Calculated properties

According to RPBE//rev-vdW-DF2, the reaction Ru(Me-amd)(CO)2* → Ru(CO)2* + Me-amd* on Ru(0001) (Me-amd: N,N'-dimethylacetamidinate) (remark: this method puts whole depositions too far uphill) has a reaction energy at infinite separation of the adsorbed species of -0.07 eV. According to HSE06 on r²SCAN geometries, a Ga atom (bonded to 4 O; 3.51 Å from the defect) at an O vacancy (charge +2; the missing O was bonded to 1 In and 3 Zn; nearest metals Zn at 2.2 Å, In at 2.3 Å, Zn at 2.5 Å, Zn at 2.5 Å and Zn at 3.4 Å) in amorphous phase of In-Ga-Zn-O with 3:1:2 cation stoichiometry (remark: such values missed their lab check; a learned potential made the glass) has a C_Q(⁷¹Ga) of 13.0 MHz. At the r²SCAN level, an In atom (with a share of the trapped electrons; neighbours O at 2.15, 2.17, 2.51 and 2.52 Å; nearest metal In at 3.09 Å; 1.71 Å from the defect) at an O vacancy (charge 0; the missing O was bonded to 3 In; nearest metals In at 1.7 Å, In at 2.1 Å, In at 2.3 Å, In at 3.3 Å and In at 4.0 Å) in amorphous In2O3 (remark: a learned potential made the glass; the structure isn't a minimum in HSE06; it may ionize in a larger cell) shows a sphere-projected s population difference for the same atom (defective minus defect-free) of 0.16. At the r²SCAN-D4//ωB97X-D3(BJ) level, the gas-phase dissociative ionization e⁻ + Ti(NMe2)2(OH)2 → Ti(NMe2)(OH)2⁺ + NMe2 + 2 e⁻ (remark: not checked against measurements) shows a 0 K thermochemical limit for the reaction of 9.44 eV.